| Formula | Method | Remark | Result |
|---|---|---|---|
| Al(CH3CH(CH2)CH3)(CH3) adsorbed on Al-terminated Al3Ti(110) | rev-vdW-DF2 | some starts fell apart, so it may be short-lived | shortest bond from adsorbate Al to surface Ti 2.88 Å; shortest bond from adsorbate Al to surface Al 3.02 Å; longest Al-C bond length within the adsorbate 2.01 Å; longest C-C bond length within the adsorbate 1.54 Å |
| Al(C2H5)Br2 on Al-terminated γ-TiAl(110) | rev-vdW-DF2 | - | shortest bond from adsorbate Al to surface Ti 2.79 Å; shortest bond from adsorbate Al to surface Al 2.91 Å; shortest bond from adsorbate Br to surface Al 2.48 Å; longest Al-Br bond length within the adsorbate 2.66 Å; Al-C bond length within the adsorbate 2.00 Å; C-C bond length within the adsorbate 1.53 Å |